formula  symmetry  case  method  result  expt.
Nb$_{3}$MoN$_{4}$  P-6m2  C$_\text{N}$ (next to 6 Nb), 25% C substitution  DFT-r2SCAN  unit-cell edge length a 2.976 Å; c lattice constant 11.07 Å; mean dopant-site bond length (CN = 6) 2.181 Å; ΔV$_{atom}$/V$_{atom}$ 1.020 %  -
UTcC$_{2}$  Pnma  N$_\text{C}$ (next to 2 Tc and 4 U), 6.25% N substitution  DFT-r2SCAN  unit-cell edge length a 5.592 Å; b lattice parameter 3.147 Å; c lattice constant 11.01 Å; mean dopant-site bond length (CN = 6) 2.326 Å; ΔV$_{atom}$/V$_{atom}$ -0.191 %  -
KFeSe$_{2}$  C2/c  Ti$_\text{Fe}$, substitution level 1/8  DFT-r2SCAN  unit-cell edge length a 7.400 Å; b lattice parameter 11.81 Å; c lattice constant 5.687 Å; mean dopant-site bond length (CN = 4) 2.405 Å; ΔV$_{atom}$/V$_{atom}$ 1.454 %  -
Pt3B  P2221  N substituting for B, 1 in 8  DFT-r2SCAN  unit-cell edge length a 3.829 Å; b lattice parameter 7.250 Å; c lattice constant 3.975 Å; mean dopant-site bond length (CN = 6) 2.164 Å; ΔV$_{atom}$/V$_{atom}$ 0.096 %  -
W$_{3}$MoGeSi$_{7}$  Imm2  Zr$_\text{W}$ (next to 1 Ge and 9 Si), substitution level 1/9  DFT-r2SCAN  unit-cell edge length a 4.580 Å; b lattice parameter 9.162 Å; c lattice constant 7.914 Å; mean dopant-site bond length (CN = 10) 2.683 Å; ΔV$_{atom}$/V$_{atom}$ 1.689 %  -
Ga$_{4}$Al$_{4}$NP$_{7}$  P1  -  DFT-r2SCAN  unit-cell edge length a 3.793 Å; b lattice parameter 6.535 Å; c lattice constant 12.52 Å  -
Hf$_{4}$NiSi  P4/mcc  -  DFT-r2SCAN  unit-cell edge length a 6.477 Å; c lattice constant 5.210 Å  -
CdZn3Se4  Cm  Ga substituting for Cd, 1 in 4  DFT-r2SCAN  unit-cell edge length a 15.16 Å; b lattice parameter 4.066 Å; c lattice constant 7.102 Å; mean dopant-site bond length (CN = 4) 2.537 Å; ΔV$_{atom}$/V$_{atom}$ -0.232 %  -
CsAgCl$_{3}$  I4/mmm  K$_\text{Cs}$, substitution level 1/6  DFT-r2SCAN  unit-cell edge length a 7.232 Å; c lattice constant 10.49 Å; ΔV$_{atom}$/V$_{atom}$ -1.129 %  -
Ga$_{4}$Al$_{2}$P$_{3}$Sb$_{3}$  Pm  Zn$_\text{Ga}$ (next to 1 P and 3 Sb), substitution level 1/8  DFT-r2SCAN  unit-cell edge length a 7.110 Å; b lattice parameter 4.043 Å; c lattice constant 10.16 Å; mean dopant-site bond length (CN = 4) 2.514 Å; ΔV$_{atom}$/V$_{atom}$ -0.793 %  -
YGe$_{2}$TaO$_{8}$  I-4m2  La$_\text{Y}$, substitution level 1/4  DFT-r2SCAN  unit-cell edge length a 6.825 Å; c lattice constant 6.230 Å; mean dopant-site bond length (CN = 8) 2.411 Å; ΔV$_{atom}$/V$_{atom}$ 1.613 %  -
beta-Ti3Au  Pm-3n  Ru substituting for Ti, 1 in 24  DFT-r2SCAN  unit-cell edge length a 5.071 Å; mean dopant-site bond length (CN = 14) 2.925 Å; ΔV$_{atom}$/V$_{atom}$ -0.794 %  -
La$_{2}$Sb  Pnma  -  DFT-r2SCAN  unit-cell edge length a 7.337 Å; b lattice parameter 4.960 Å; c lattice constant 10.69 Å; mass density 6.825 g/cm³; ⟨d$_{NN}$⟩ 3.336 Å; minimum interatomic distance 3.334 Å  La2Sb (I4/mmm): density 6.87 g/cm³ (298 K, X-ray density)
Ru$_{3}$Ir  P6$_{3}$/mmc  Fe$_\text{Ru}$, substitution level 1/18  DFT-r2SCAN  unit-cell edge length a 5.417 Å; c lattice constant 4.285 Å; mean dopant-site bond length (CN = 12) 2.676 Å; ΔV$_{atom}$/V$_{atom}$ -0.316 %  -
VPt$_{3}$S$_{4}$Se$_{4}$  -  In$_\text{Pt}$ (next to 3 S and 3 Se) in a sheet, substitution level 1/9  DFT-r2SCAN  unit-cell edge length a 3.565 Å; b lattice parameter 12.16 Å; thickness excluding van der Waals radii 3.182 Å; mean dopant-site bond length (CN = 6) 2.654 Å; relative change in area per atom 0.266 %  -
YNi2Zn  Pmma  Pd substituting for Ni (11-fold site), 25% Pd  DFT-r2SCAN  unit-cell edge length a 5.006 Å; b lattice parameter 4.030 Å; c lattice constant 6.623 Å; mean dopant-site bond length (CN = 11) 2.682 Å; ΔV$_{atom}$/V$_{atom}$ 5.078 %  -
MgCdZn2O4  Pmm2  Hg substituting for Zn, 1 in 8  DFT-r2SCAN  unit-cell edge length a 3.326 Å; b lattice parameter 6.748 Å; c lattice constant 4.660 Å; mean dopant-site bond length (CN = 4) 2.253 Å; ΔV$_{atom}$/V$_{atom}$ 2.442 %  -
Ta$_{2}$Mo  P-3m1  Nb$_\text{Ta}$ (next to 6 Mo and 2 Ta), substitution level 1/24  DFT-r2SCAN  unit-cell edge length a 4.619 Å; c lattice constant 5.555 Å; mean dopant-site bond length (CN = 8) 2.813 Å; ΔV$_{atom}$/V$_{atom}$ -0.007 %  -
YSc$_{2}$Al  P4/mmm  La$_\text{Y}$, substitution level 1/8  DFT-r2SCAN  unit-cell edge length a 4.559 Å; c lattice constant 4.572 Å; mean dopant-site bond length (CN = 12) 3.240 Å; ΔV$_{atom}$/V$_{atom}$ 0.710 %  -
Ir$_{2}$Al$_{8}$Ge  C2/m  -  DFT-r2SCAN  unit-cell edge length a 6.929 Å; b lattice parameter 14.25 Å; c lattice constant 4.702 Å; β angle of the conventional unit cell 132.6 deg  -
V$_{3}$GaC$_{2}$  P6$_{3}$/mmc  Ge$_\text{Ga}$, substitution level 1/8  DFT-r2SCAN  unit-cell edge length a 2.920 Å; c lattice constant 17.56 Å; mean dopant-site bond length (CN = 12) 2.795 Å; ΔV$_{atom}$/V$_{atom}$ -0.174 %  -
Cs$_{2}$CaSe$_{2}$  C2/c  -  DFT-PBEsol  unit-cell edge length a 10.69 Å; b lattice parameter 14.17 Å; c lattice constant 7.242 Å  -
Mg4Au3Cu  R-3m  -  DFT-r2SCAN  unit-cell edge length a 4.570 Å; c lattice constant 22.50 Å; mass density 9.200 g/cm³; ⟨d$_{NN}$⟩ 2.763 Å; minimum interatomic distance 2.723 Å  -
Fe$_{3}$Pt$_{2}$Ni$_{5}$  P4/mmm  Al$_\text{Ni}$ (site 2 of 3), 5% Al substitution  DFT-PBEsol  unit-cell edge length a 2.585 Å; c lattice constant 17.67 Å; mean dopant-site bond length (CN = 12) 2.586 Å; ΔV$_{atom}$/V$_{atom}$ 0.559 %  -